Formula  Space group  System  Method  Result
SiC  P63mc  recoiling Si atom, 4H polytype, on one of the polytype's inequivalent sites, bonded to 4 C, 192-atom cell at 0 K, kicked about 3° off [0001], 3° from pointing at a bonded neighbour, on a line that passes 0.1 Å from the C atom 1.9 Å ahead, one trajectory after a recoil of 61.6 eV  r2SCAN molecular dynamics  distance of the primary knock-on atom (PKA) from its initial position at 414.27 fs 1.59 angstrom; distance of the primary knock-on atom (PKA) from its initial position at 621.47 fs 1.79 angstrom
cubic aluminum antimonide (AlSb)  F-43m, #216  Al recoil, E_recoil = 15.7 eV, single run, T = 0 K, N = 144 atoms, CN = 4 (Sb), PKA direction [1 1 0.17], 28° off the PKA→Sb bond vector, impact parameter b = 0.5 Å to Al 4.3 Å ahead  r2SCAN molecular dynamics  distance of the primary knock-on atom (PKA) from its initial position at 404.86 fs 5.66 angstrom; distance of the primary knock-on atom (PKA) from its initial position at 609.39 fs 5.01 angstrom; distance of the primary knock-on atom (PKA) from its initial position at 914.48 fs 3.89 angstrom; distance of the primary knock-on atom (PKA) from its initial position at 1365.79 fs 3.80 angstrom
cubic indium phosphide (InP)  F-43m, #216  P recoil, one simulation of a primary knock-on atom with 4 bonds to indium, 0 K cell of 144 atoms, launched with 9.09 eV roughly 3° off [111] and 68° from head-on toward a bonded neighbor, launch line passing 2.2 Å from the indium atom 4.4 Å ahead  r2SCAN molecular dynamics  distance of the primary knock-on atom (PKA) from its initial position at 39.33 fs 2.43 angstrom; distance of the primary knock-on atom (PKA) from its initial position at 62.14 fs 3.06 angstrom; distance of the primary knock-on atom (PKA) from its initial position at 88.23 fs 3.41 angstrom; distance of the primary knock-on atom (PKA) from its initial position at 129.97 fs 3.73 angstrom; distance of the primary knock-on atom (PKA) from its initial position at 192.58 fs 3.82 angstrom; distance of the primary knock-on atom (PKA) from its initial position at 291.71 fs 2.99 angstrom
tungsten disulfide (WS2)  -  S recoil, 2H phase, W coordination 3, 150 atoms, 0 K, r2SCAN+rVV10 a and c, Miller-Bravais recoil direction [-0.18 -0.82 1 0.12], 50° from the nearest bond, impact parameter 0.8 Å relative to the W atom 3.9 Å ahead, one trajectory, recoil energy 11.9 eV  r2SCAN molecular dynamics  distance of the primary knock-on atom (PKA) from its initial position at 442.15 fs 1.64 angstrom